We ran M06-SX on CdSb2 (Pna21) and found that its computed band gap is 1.3 eV.
We ran r2SCAN on NbRh2Hg (I4/mmm) (+2% biaxial strain in the (001) plane) and found that its volume is 16 Å³ per atom.
We ran rev-vdW-DF2 on hexagonal SnMn3 (P63/mmc) and found that its net magnetic moment is 2.4 μB per atom.
We ran HSEsol on PtSn2S4Se2 (P3m1) and found that its computed smallest direct gap is 1.864 eV.
When Na3PSe4 (Pmn21) (fixed Ag3PSe4 cell) is calculated with PBEsol (remark: without LO-TO splitting), the highest zone-center phonon frequency is 454 cm⁻¹.
We ran r2SCAN on chalcopyrite CuBSe2 ((001) biaxial strain, ε = +0.5%) and found that its volume is 17 Å³ per atom.
When BiLi5F8 (C2/m) is calculated with r2SCAN, the mean distance from the Li site to its 6 nearest neighbours is 2.218 Å.
When ordered Mg0.25Hg0.75Se0.75Te0.25 (Pmm2) is calculated with r2SCAN, the computed band gap is 0.0 eV.